Computed values

| Crystal | Symmetry | System | Theory | Calculated smallest direct gap [eV] | lab value |
|---|---|---|---|---|---|
| wurtzite AlSb | P63mc | - | GW (G₀W₀@PBE) | 1.473 | AlSb (F-43m): smallest direct gap 2.22 eV (300 K, optical) |
| Lu<sub>4</sub>Ti<sub>3</sub>O<sub>12</sub> | R-3, No. 148 | P = 4 GPa | HSEsol | 4.178 | - |